Computed values

r2SCAN run on ordered Mg₀.₈₇₅Zn₀.₁₂₅O (space group #47), neutral missing O atom (site 3 of 4), 32-site supercell finished: theoretical maximum bandgap in the neighbourhood of the Fermi energy = 3.046 eV, theoretical highest occupied to lowest unoccupied eigenvalue gap = 3.046 eV